Computed values

amorphous SiO2 with 4.1 OH per nm², reaction [C2H3O2]* + HfI4 → I* + [C2H3O2]HfI3 at a full inhibitor layer of acetic acid (bound by AcOH + OH* → C2H3O2* + H2O; 3.4 per nm²), less one molecule per cell,, 1.45 nm² cell | optB88-vdW//r²SCAN+rVV10 (remark: not checked against measurements; one patch of a glass that a learned potential made; the slab has a lower form) | E_TS relative to the separated reactants 0.26 eV | transition-state energy relative to the adsorbed state 1.63 eV | E(separated products) − E(separated reactants) 0.31 eV